dissociation of adsorbed SiH₂Cl₂ into adsorbed SiHCl₂ and H on the Br-covered, Si-terminated TaSi₂(101̄2) surface (7.9 Br nm⁻²), simulation cell of 1.53 nm² in the surface plane by harmonic transition-state theory on rev-vdW-DF2 (remark: this method missed its lab check on clean surfaces' barriers; the surface itself rearranges; the layer rearranges into a higher form than its reference, and a lower one may exist; the layer has a lower arrangement that the search missed; may include a further rebuilding of the surface; the barrier may be far too high, as the top wasn't joined to the reactant; no saddle, as the path falls straight to the products) => log10 of the reverse reaction rate per site in s⁻¹ at unit coverages and 300 °C 3.6
amorphous gallium-zinc oxide (1:1 Ga:Zn), O atom (neighbours Ga at 1.85 Å (which has 4 O), Ga at 1.86 Å (4 O), Zn at 2.10 Å (3 O); 3.36 Å from the defect) at an O vacancy (charge 0; the missing O was bonded to 2 Ga and 1 Zn; nearest metals Ga at 1.6 Å, Zn at 1.7 Å, Ga at 2.8 Å, Zn at 3.0 Å and Ga at 3.2 Å), spectrum broadened by 1 eV, photon energies calibrated using the experimental ZnO peak by r2SCAN with a full core hole (remark: not checked against measurements; a learned potential made the glass) => σ_peak (O K-edge absorption, 1st of 3 peaks) 1.12 Mb, O K-edge XAS intensity at the top of peak 2 of 3 (as a cross section) 0.88 Mb, O K-edge NEXAFS cross section at the 3rd of 3 maxima 0.44 Mb